Calculated properties

BaMn2Bi2 (space group I4/mmm) / hybrid DFT (HSE06) (remark: not the ground state) / calculated band gap 0.00 eV
SrSnTeO6 (space group P312) / HISS+SOC / calculated band gap 5.69 eV
WMoPt4 (space group P4/mmm), (110) surface, 7.8 Å film / r2SCAN+SOC / calculated band gap 0.00 eV
ordered KNa0.5Li1.5NiO2 (space group C222) / LDA+U / calculated band gap 2.06 eV
Pb6STe5 (10-10) surface (space group P-3m1), film thickness 3.9 Å / hybrid DFT (HSE06) / calculated band gap 0.82 eV
Ga2S2Te (010) surface (space group Cc), film thickness 13.9 Å / HSEsol / calculated band gap 1.75 eV
PbCuF4 (space group C2/m) / optPBE-vdW / calculated band gap 0.84 eV
A15 elemental iron (001) surface (space group Pm-3n), film thickness 5.0 Å / hybrid DFT (HSE06) / calculated band gap 0.00 eV; vs observed: bulk Fe (Im-3m): band gap 0 eV (a metal, no gap)
Nb4VGa3 (space group I4/mcm) / HISS / calculated band gap 0.00 eV
Be2Si2NAs3 (space group C2) / hybrid DFT (HSE06) / calculated band gap 1.44 eV
ordered BaAl0.5Ga1.5O4 (space group P3) / hybrid DFT (HSE06) / calculated band gap 5.01 eV
Rh5Co (10-10) surface (space group P-3m1), film thickness 9.2 Å / AM05 / calculated band gap 0.00 eV
Ni3Ge (100) surface (space group I4/mmm), film thickness 7.2 Å / DFT (r2SCAN) / calculated band gap 0.00 eV
Ba3Sc2Bi4 (space group C2/m) / DFT (r2SCAN) / calculated band gap 0.59 eV
MnGaB (110) surface (space group Cmmm), film thickness 8.3 Å / PBEsol+DMFT / calculated band gap 0.00 eV
CaIn2Te2S2 (space group C2) / hybrid DFT (HSE06) / calculated band gap 2.45 eV